DFT-PBEsol run on Ga5BP4Sb2 (Pmm2) finished: electronic density of states near the Fermi level (within about 0.4 eV) = 0.082 states/eV per atom
DFT-PBEsol run on GaAl5P5Sb (P3m1), in the unit cell of GaAl5P5As finished: electronic density of states near the Fermi level (within about 0.4 eV) = 0.071 states/eV per atom
r²SCAN+SOC run on Ti2ZrTaW4Si4 (Amm2) finished: electronic density of states near the Fermi level (within about 0.4 eV) = 0.641 states/eV per atom
r²SCAN+SOC run on Zr2WTi2C5 (R-3m) finished: electronic density of states near the Fermi level (within about 0.4 eV) = 0.230 states/eV per atom
rVV10 run on VNb2WSe8 (Pmm2) finished: electronic density of states near the Fermi level (within about 0.4 eV) = 0.467 states/eV per atom, isotropic shear modulus μ (Hill approximation) = 23.52 GPa, aggregate Young's modulus Y (VRH) = 60.22 GPa, largest local magnetic moment (spin contribution) = 1.164 μ_B, Hill-averaged Poisson ratio = 0.280
DFT-HSE06 run on Sc7Ni2Te2 (Imm2), uniaxially strained by -1.5% along [100] finished: electronic density of states near the Fermi level (within about 0.4 eV) = 0.583 states/eV per atom, strain energy per atom = 1.635 meV atom⁻¹, longitudinal stress in uniaxial tension (+) or compression (−) = -1.673 GPa
DFT (LDA) run on Mo3VTe8 (Imm2) finished: electronic density of states near the Fermi level (within about 0.4 eV) = 0.408 states/eV per atom
optPBE-vdW run on Ca2RuAg3O6 (C2/m) finished: electronic density of states near the Fermi level (within about 0.4 eV) = 0.251 states/eV per atom, near-E_F spin polarization = 42.17 %, largest local magnetic moment (spin contribution) = 1.876 μ_B
DFT-HSE06 run on SrCa2Cr3Ni3P6 (F222), external pressure of 3 GPa finished: electronic density of states near the Fermi level (within about 0.4 eV) = 0.335 states/eV per atom
DFT-PBEsol run on Ru2Co8In5Ga (I4/mmm) finished: electronic density of states near the Fermi level (within about 0.4 eV) = 0.950 states/eV per atom, near-E_F spin polarization = -24.68 %, largest local magnetic moment (spin contribution) = 1.354 μ_B
SCAN run on Cd3Mg2Cu2As4 (P-3m1) finished: electronic density of states near the Fermi level (within about 0.4 eV) = 0.174 states/eV per atom
mTASK run on Ca3NiVO6 (R-3c) finished: electronic density of states near the Fermi level (within about 0.4 eV) = 0.235 states/eV per atom, near-E_F spin polarization = 99.41 %, largest local magnetic moment (spin contribution) = 1.677 μ_B